Calculated properties

Compound & Symmetry & System & Method & Remark & Result \\
\hline
orthorhombic V2WCN2 & Amm2, No. 38 & ε_biax = +4.5% in the (001) plane & PET-OMat-S (machine-learned potential) & - & total energy per atom referenced to zero strain 84.56 meV per atom; mean in-plane stress σ_∥ (positive = tensile) 30.34 GPa \\
monoclinic In4Ga2P3As3 & Cm, No. 8 & ε_biax = -1.5% in the (001) plane & DFT (PBEsol) & - & total energy per atom referenced to zero strain 5.106 meV per atom; mean in-plane stress σ_∥ (positive = tensile) -2.084 GPa \\
triclinic CaGe2O5 & - & -1.5% strain applied along the [010] axis & rigid-ion Morse (force field) & doubtful & total energy per atom referenced to zero strain 0.094 meV per atom; applied uniaxial stress (σ > 0 for tension) -0.317 GPa \\
Ti6AlSiC4 & P-6m2 & +1% biaxial strain in the (0001) plane & r2SCAN+D3(BJ)-ATM & - & total energy per atom referenced to zero strain 3.117 meV per atom; mean in-plane stress σ_∥ (positive = tensile) 4.141 GPa \\
trigonal ordered Sn0.2Si0.8C & P3m1, No. 156 & ε_biax = -3.6% in the (0001) plane & PET-OMat-S (machine-learned potential) & - & total energy per atom referenced to zero strain 46.41 meV per atom; mean in-plane stress σ_∥ (positive = tensile) -19.03 GPa \\
ZnCd3S4 & Cm & +1% uniaxial strain along [001] & PBE+D3(BJ) & - & total energy per atom referenced to zero strain 0.397 meV per atom; applied uniaxial stress (σ > 0 for tension) 0.533 GPa \\
trigonal ordered Si0.5Ge0.5 & P3m1, No. 156 & +1.6% (0001) biaxial strain, out-of-plane dimension fixed & GFN1-xTB (tight binding) & - & total energy per atom referenced to zero strain 6.504 meV per atom; mean in-plane stress σ_∥ (positive = tensile) 2.693 GPa \\
trigonal ordered Ga0.5Al0.5N & P3m1, No. 156 & ε_biax = +2% in the (11-20) plane & DFT (PBE) & - & total energy per atom referenced to zero strain 10.24 meV per atom; mean in-plane stress σ_∥ (positive = tensile) 7.476 GPa \\
tetragonal AlGa2P3 & I-4m2, No. 119 & +3% (001) biaxial strain, out-of-plane dimension fixed & SevenNet-l3i5 (machine-learned potential) & - & total energy per atom referenced to zero strain 18.72 meV per atom; mean in-plane stress σ_∥ (positive = tensile) 4.490 GPa \\
tetragonal RbCuScN2 & P-4m2, No. 115 & +1% strain applied along the [100] axis & SevenNet-l3i5 (machine-learned potential) & - & total energy per atom referenced to zero strain 0.440 meV per atom; applied uniaxial stress (σ > 0 for tension) 0.737 GPa \\
orthorhombic Ga2AlN3 & Immm, No. 71 & ε = -3% along [100], all other strain components zero & PET-MAD-S 1.6 (machine-learned potential) & - & total energy per atom referenced to zero strain 14.97 meV per atom; applied uniaxial stress (σ > 0 for tension) -18.49 GPa \\
Mo2SSeTe2 & P3m1 & +0.75% biaxial strain in the (0001) plane & PBE+D3(BJ) & - & total energy per atom referenced to zero strain 1.305 meV per atom; mean in-plane stress σ_∥ (positive = tensile) 1.482 GPa \\
rhombohedral CdIn4As4S & R3m, No. 160 & ε_biax = +0.5% in the (10-10) plane & DFT (r2SCAN) & - & total energy per atom referenced to zero strain 0.414 meV per atom; mean in-plane stress σ_∥ (positive = tensile) 0.495 GPa \\
β-cristobalite silica & I-42d, No. 122 & +1% (001) biaxial strain, out-of-plane dimension fixed & PW91 & - & total energy per atom referenced to zero strain 0.317 meV per atom; mean in-plane stress σ_∥ (positive = tensile) 0.589 GPa \\
rhombohedral ordered AlAs0.75Sb0.25 & R3m, No. 160 & +2% (0001) biaxial strain, out-of-plane dimension fixed & PBE+D3(BJ) & - & total energy per atom referenced to zero strain 9.546 meV per atom; mean in-plane stress σ_∥ (positive = tensile) 2.993 GPa \\
trigonal TlInN2 & P3m1, No. 156 & ε_biax = +2% in the (10-10) plane & DFT (PBEsol) & - & total energy per atom referenced to zero strain 7.128 meV per atom; mean in-plane stress σ_∥ (positive = tensile) 3.742 GPa \\